Calculated properties

vacuum-separated HfO₂ (111) slab containing 3 cation planes and constructed from the non-centrosymmetric orthorhombic structure (space group Pca2_1), polar axis along c, 4 × (O → 2 F) per face per 45 Å² cell, face polarity as cut by r²SCAN+rVV10 (remark: not checked against measurements; the film left that phase as it relaxed, and what it became depends on the search) -> mean cation–O bond length for 3-coordinate O on the positively polarized surface 2.11 Å, mean net Bader charge of O coordinated to 3 metal atoms at the positive polar face -1.30 e, mean cation–O bond length for 4-coordinate O on the positively polarized surface 2.18 Å, mean net Bader charge of O coordinated to 4 metal atoms at the positive polar face -1.33 e
vacuum-separated Hf₀.₅Zr₀.₅O₂ (011) slab containing 8 cation layers and constructed from the monoclinic structure (space group P21/c), alternating Hf and Zr planes, 2 H₂O adsorbed per 38 Å² cell on each surface by r²SCAN+rVV10 (remark: not checked against measurements; sensitive to the arrangement of H) -> ⟨M–O⟩ bond length of 3-coordinated O at the higher-vacuum-level termination 2.09 Å, average Bader charge of 3-fold cation-coordinated oxygen at the higher-vacuum-level surface -1.31 e, avg. bond length of OH bound to 1 cation (higher-E_vac face) 1.99 Å, average net Bader charge of OH with 1 cation neighbor at the higher-vacuum-level surface -0.67 e, average bond length of OH bonded to 2 cations on the surface with the higher vacuum level 2.14 Å, ⟨q_Bader⟩ for OH coordinated by 2 cations on the higher-E_vac surface -0.67 e
a free-standing (101) film of 5 cation layers cut from tetragonal (P42/nmc) ZrO2, indexed on a 3.6 × 3.6 × 5.2 Å cell, with 5 H2O taken up on each face per 45 Å² cell by r²SCAN+rVV10 (remark: not checked against measurements; some molecules are loosely bound and turn easily; sensitive to the arrangement of H) -> ⟨M–O⟩ bond length of 3-coordinated O at the higher-vacuum-level termination 2.09 Å, average Bader charge of 3-fold cation-coordinated oxygen at the higher-vacuum-level surface -1.29 e, ⟨M–O⟩ bond length of 4-coordinated O at the higher-vacuum-level termination 2.25 Å, average Bader charge of 4-fold cation-coordinated oxygen at the higher-vacuum-level surface -1.33 e, avg. bond length of OH bound to 1 cation (higher-E_vac face) 2.13 Å, average net Bader charge of OH with 1 cation neighbor at the higher-vacuum-level surface -0.69 e